Calculated properties

Q: What does rev-vdW-DF2 give for AsBrSe (P63mc, No. 186)?
A: The C13 is 11.92 GPa, the C33 is 32.90 GPa, the C44 is 9.96 GPa and the ν (Hill average) is 0.261.

Q: What does PBEsol give for Rb2CaMgBi2 (P-4m2)?
A: The C13 is 11.83 GPa, the C33 is 29.05 GPa, the C44 is 7.03 GPa, the ν (Hill average) is 0.267, the isotropic aggregate VP is 2.637 km/s and the isotropic aggregate VS is 1.486 km/s.

Task: estimate the PBEsol result for Ba2NaP2Rb (P-4m2, No. 115).
Answer: C13 14.76 GPa, C33 50.45 GPa, C44 6.44 GPa, ν (Hill average) 0.330, isotropic aggregate VP 3.392 km/s and isotropic aggregate VS 1.709 km/s

Q: What does PBEsol+D3(BJ) give for I2SeSr2 (R-3m, No. 166)?
A: The C13 is 15.42 GPa, the C33 is 35.62 GPa, the C44 is 12.69 GPa and the ν (Hill average) is 0.268.